We ran r²SCAN+rVV10 on Mo(C6H6)2 adsorbed on amorphous SiO2 with 4.1 Si-CH3 per nm² (coverage 0.69 per nm², intact) (remark: one small patch, and a learned potential made the glass) and found that its shortest nonbonded distance from H of the adsorbed species to O of the substrate surface is 2.57 angstrom. When SiMe3(NHSiMe3) adsorbed on bare α-MoO3(010) (coverage 0.77 per nm², intact) is calculated with r²SCAN+rVV10 (remark: the gap nearly closes, so it's sensitive to the cell and method), the shortest nonbonded distance from H of the adsorbed species to O of the substrate surface is 2.54 angstrom.